Computed values

1. tetragonal P42/nmc Hf0.5Zr0.5O2 co-doped with Y on 12.5% of cation sites and F on 6.25% of anion sites, stress-free, one quasi-random Hf14Zr14Y4O60F4 cell: r2SCAN+rVV10 (remark: not checked against measurements; the tetragonal cell is distorted, and is tetragonal only on average; the cell is held, and may deform if free) mean high-frequency relative permittivity 4.68
2. tBuNH2 adsorbed on bare monoclinic ZrO2(-111), coverage 0.75 per nm², intact: r2SCAN+rVV10 adsorption energy (negative if bound) -1.64 eV
3. 2H-moly disulfide (space group P63/mmc), vacancy on the sulfur sublattice (V_S), net spin 0 μB at charge 0 and 1 μB at charge -1: DD-r2SCAN (remark: may be a broken-symmetry spin state; such values missed their lab check) vertical emission energy for radiative electron capture at charge state 0 0.53 eV, vertical defect-to-conduction-band transition energy, initial charge -1 0.70 eV, Eem for hole capture at q = -1 (vertical, if radiative) 0.66 eV, E_opt (vertical), hole photoionization to the valence band from charge 0 0.83 eV
4. a-InGaZnO (In:Ga:Zn = 3:2:1), O atom (bonded to 3 In and 1 Ga; to 2 In and 1 Ga without the defect; 3.45 Å from the defect) at interstitial H (charge -1; as a hydroxyl; nearest metals Zn at 2.2 Å, Zn at 2.4 Å, Zn at 2.5 Å, In at 3.0 Å and In at 3.1 Å): HSE06 on r2SCAN geometries (remark: such values missed their lab check; a learned potential made the glass; the structure isn't a minimum in HSE06; it may ionize in a larger cell; metals trap two of the electrons, and in HSE06 such forms are almost never as stable as charge +1) C_Q (e²qQ/h) of ¹⁷O -2.56 MHz
5. interstitial O near the interface of amorphous La2O3 on amorphous SiO2, 2.0 Å into the amorphous SiO2 from interface 1, bonded to 1 La + 1 O + 1 Si at charge 0, bonded to 2 Si at charge -2: HISS (remark: one site in one model; a metastable level in HSE06; includes a wider rearrangement of the stack; the defect moves or rebonds away from this site; its depth differs with its charge; the same calculation in HSE06 missed its lab check) Et − Ev (-1/-2), a-La2O3 0.34 eV
6. monoclinic HfO2(010) between W(110) electrodes with 5.6 more O per nm², W atom (bonded to 1 H at 1.90 Å, 1 O at 2.30 Å and 7 W at 2.63 to 3.12 Å; bonded to the added H; in the electrode's outer plane) at interstitial H (1.3 Å outside the electrode's outer plane) in a stack: PBEsol ΔSCF on r2SCAN geometries (remark: atoms' shifts narrowly missed their lab check; one small model of the interface) XPS binding-energy shift of W 4f from the same atom's defect-free value 0.11 eV, initial-state W 4f binding energy shift relative to the same atom in the defect-free structure 0.10 eV, core-hole screening contribution to the W 4f shift with respect to the same atom in the absence of the defect 0.01 eV
7. Al3Ti (space group I4/mmm), free-standing 2.97 nm thick (112) film, D022 structure, 13 atomic layers, 300 K, current along [1-10]: PBEsol on rescaled r2SCAN geometries (remark: not checked against measurements; functionals differ widely on its moments) ballistic Landauer conductance per width 12.4 G₀/nm, ballistic conductance normalised to cross-sectional area 0.325 ×10¹⁵ S/m², ballistic conductance per area normalized to the bulk value 0.663, conductivity relative to bulk at the same constant relaxation time 0.404
8. interstitial H near the interface of Al2O3 on In-terminated InP(001), 4.4 Å into the amorphous Al2O3 from interface 1, the upper cation-terminated (001) face of InP against Al2O3, bonded to 1 O at charge +1, bonded to 2 Al at charge -1, Fermi level at the VBM of InP, against H2 molecules: r2SCAN (remark: one site in one model; not checked against measurements) ΔEf, charge state 0 2.21 eV, ΔEf, charge state -1 2.55 eV
9. a-InGaZnO (In:Ga:Zn = 1:4:1), Ga atom (bonded to 4 O; 2.92 Å from the defect) at an O vacancy holding two H (charge +2; as one H on metal and a hydroxyl; the missing O was bonded to 1 In, 1 Ga and 1 Zn; nearest metals Ga at 2.0 Å, In at 2.2 Å, Zn at 2.2 Å, Ga at 3.2 Å and Ga at 3.8 Å): HSE06 on r2SCAN geometries (remark: such values missed their lab check; a learned potential made the glass) ⁷¹Ga quadrupole coupling C_Q (eQV_zz/h) -13.1 MHz
10. reaction N2O* → NO* + N* on Ru(0001) precovered with 1.3 hfac per nm², 1.59 nm² cell, hfac: hexafluoroacetylacetonate: harmonic transition-state theory on RPBE//rev-vdW-DF2 log10 of the forward rate coefficient in s⁻¹ at 200 °C 12.1, log10 of the forward rate coefficient in s⁻¹ at 300 °C 12.2, log10 of the forward rate coefficient in s⁻¹ at 400 °C 12.3, log10 of the reverse reaction rate per site in s⁻¹ at unit coverages and 300 °C -8.5, log₁₀ of the reaction probability per gas-surface collision at 300 °C, without blocking by the layer -3.4
11. amorphous Ga-Zn-O with Ga:Zn = 2:1, O atom (bonded to 2 Ga and 2 Zn; 3.70 Å from the defect) at interstitial H (charge +1; as a hydroxyl; nearest metals Ga at 2.3 Å, Zn at 2.4 Å, Ga at 2.5 Å, Ga at 2.5 Å and Zn at 2.6 Å): HSE06 on r2SCAN geometries (remark: such values missed their lab check; a learned potential made the glass) C_Q (e²qQ/h) of ¹⁷O 3.68 MHz
12. amorphous Ga-Zn oxide (Ga:Zn = 1:1), Ga atom (bonded to 4 O; 2.09 Å from the defect) at an O vacancy with one H 2.8 Å away (charge -1; as H on metal; the missing O was bonded to 2 Ga and 1 Zn; the metals nearest to the vacant site are Ga at 1.5 Å, Zn at 1.9 Å, Ga at 2.1 Å, Zn at 3.3 Å and Ga at 3.4 Å): r2SCAN (remark: not checked against measurements; a learned potential made the glass; metals trap two of the electrons; without the cell's charged background, about 0.2 eV higher per unit of positive charge; with the core hole its sign may differ) initial-state gallium 1s core-electron binding energy minus its mean value in the film without defects -0.47 eV, initial-state gallium 1s core-electron binding energy minus that of the same atom without the defect -0.27 eV
13. w-aluminium nitride, complex formed by aluminum-site zinc and a vacancy on the nitrogen sublattice (Zn_Al–V_N), charge -1, spin 1/2, about Cs symmetry, nucleus: N with 4 Al at 1.87 to 1.89 Å, 1.88 Å from the atom with the most spin: PBEsol on HSE06 geometries ¹⁴N isotropic hyperfine coupling constant 20.5 MHz, dipolar hyperfine coupling T of ¹⁴N (A∥ = A_iso + 2T) 2.06 MHz, ¹⁴N nuclear quadrupole coupling constant -0.18 MHz, spin density integrated over the atom's Voronoi cell 0.047 electrons
14. α-cristobalite SiO2(101) with 4.9 single silanols per nm², etch step (*CH2)SiF(CH3)2 + HF(g) + NH3(g) → *CH3 + NH3(g) + SiF2(CH3)2(g) (HF breaking the last Si-C back bond, with NH3 as the proton's relay), 1.63 nm² cell: RPBE//r2SCAN+rVV10 (remark: r2SCAN+rVV10 missed its lab check on barriers; a higher saddle may lie on the way) barrier height ΔE‡ above the adsorbed pre-reaction complex 1.87 eV, transition-state energy relative to the separated reactants 0.92 eV, ΔE‡_rev (adsorbed products → TS) 2.71 eV, max(E_later − E_earlier) over all pairs of states on the reaction pathway, desorption included 1.87 eV
15. bare NiSi(010), in the setting Pnma, whose b is the shortest axis, Si atom (bonded to 3 H and N, and to 2 Ni of the surface) of intact adsorbed SiH3(NMe2), coverage 0.89 per nm²: RPBE ΔSCF on r2SCAN+rVV10 geometries (remark: its lab check passed, but had no case like this; the thin slab distorts; the surface is metastable, as it has a lower form) Si 2p3/2 BE (vs. EF, one-point calibration to experiment) 101.02 eV, Si 2p3/2 core-level shift with respect to the substrate line 1.34 eV
16. H-terminated Si(111) (one H per surface Si) after addition of 3.5 HF per nm², recoil ejection of F from the surface, kick along the outward normal to the F atom, which has 1 F-Si bond to the surface and lies 0.28 Å below the highest atom, 1.15 nm² cell at 0 K, one trajectory after a recoil of 4.66 eV, the departing fragment being the kicked atoms with any ligands that hung on them, less any that have broken away: r2SCAN molecular dynamics (remark: may be off, as the trajectory didn't conserve energy well) spin moment integrated in the departing fragment's atomic spheres at 435.51 fs 0.06 μB
17. the aqueous cleavage of the Si-Si bond of SiH(OH)2-SiH3 (a cluster model of silicon) by water (helped by NH3), 3 further explicit waters, etchant at 1 mol/L, an alternative to the lowest path found, associative path: ωB97M-V/SMD//B3LYP-D4 (remark: this method missed its lab check) Gibbs free energy barrier at 25 °C (largest rise from the reactants or any preceding minimum) 54.1 kJ mol⁻¹
18. regular Si atom (as a self-trapping site) near the interface of SiO2 on Si(001), 2.3 Å into the amorphous SiO2 from interface 2, at a site bonded to 4 O, Fermi level at the VBM of Si: HISS (remark: one site in one model; not checked against measurements) energy to form charge state 0 from the neutral as-built site 0.00 eV
19. aqueous Si-O scission with H3PO4 as the etching species (Si(OH)F2-OSiH3 cluster for SiO2), 2 further explicit waters, etchant at 1 mol/L, associative path: ωB97M-V/SMD//B3LYP-D4 (remark: this method missed its lab check; in ωB97M-V/SMD it lies below a neighboring minimum, so is no barrier from that side) Gibbs free energy of the second transition state (H transfer) relative to the separated reactants at 25 °C 45.8 kJ mol⁻¹, Gibbs energy ΔG of the Si–O bond-breaking transition state TS3 at 25 °C referenced to infinitely separated reactants 45.4 kJ mol⁻¹
20. beta-gallium sesquioxide (space group C2/m), complex formed by oxygen-site carbon and gallium-site tin (C_O–Sn_Ga), charge 0, spin 1/2, on the Ga site with 6 O at a mean 2.00 Å and the O site with 3 Ga at a mean 1.87 Å, about Cs symmetry, nucleus: C with 2 Ga at 1.87 Å and 1 Sn at 2.01 Å, part of the defect and with the most spin: PBEsol on HSE06 geometries (remark: this charge is never the stable one) ¹³C Fermi contact term a 72.9 MHz, dipolar ¹³C hyperfine coupling constant T (A∥ = a_iso + 2T) 66.5 MHz, spin density integrated over the atom's Voronoi cell 0.769 electrons
21. hexagonal lanthanum sesquioxide (space group P-3m1), complex formed by lanthanum-site zirconium and a hydrogen interstitial defect (Zr_La–H_i), charge 0, C1 but nearly Cs symmetry, local vibrational mode: the 5th highest of 5, mostly of atoms other than the defect's H: r2SCAN (remark: its lab check passed, but had no case like this; the structure may be metastable in r2SCAN; may lie within the host's longitudinal optical band) harmonic frequency 560 1/cm
22. bare rutile SnO2(110), ordered monolayer of the alcohol C12H26O (R-OH → RO* + H*, R = dodecyl, H* on a surface anion): rev-vdW-DF2 (remark: not checked against measurements; sensitive to the slab's thickness; a small difference, which magnifies errors) reaction energy ΔEr per molecule inserted into the monolayer (from 2.33 to 3.11 molecules/nm², negative if downhill) -2.2 eV
23. cyclo[CH(SiI2)CHCHCHCH]* → (Cp)* + SiI2* over ZrSi2(021) with Si termination, indexed with c < a < b: r2SCAN+rVV10//rev-vdW-DF2 (remark: not checked against measurements) reaction energy with each species adsorbed separately -0.53 eV
24. Ir(CH2CH)(C2H4)(acac) surface species on the (100) facet of Ir, acac: acetylacetonate: rev-vdW-DF2 (remark: this method missed its lab check) formation energy taking Ir(s), CH4(g), H2O(g) and H2(g) as the reference states 6.31 eV